| compound | case | theory | remark | result |
|---|---|---|---|---|
| a free-standing (010) film of 6 cation layers cut from polar orthorhombic (Pca21) HfO2 | polar axis c, 2×1 cell, bare, doped with 1 La for Hf and 1 interstitial H per 53 Å² cell, dopants in the middle layers | LDA on r2SCAN+rVV10 geometries | not checked against measurements | solution energy relative to hexagonal La2O3, H2O and monoclinic HfO2 -0.672 eV per La |
| a free-standing (101) film of 6 cation layers cut from anatase (I41/amd) TiO2 | 2×1 cell, bare, doped with 1 La for Ti and 1 interstitial H per 39 Å² cell, dopants in the second cation layer | r2SCAN on r2SCAN+rVV10 geometries | not checked against measurements | solution energy (taking up hexagonal La2O3 and H2O and giving off rutile TiO2) 1.297 eV per La; dopant-induced shift in the vacuum-level step ΔE_vac (dopant side minus far side) -0.18 eV |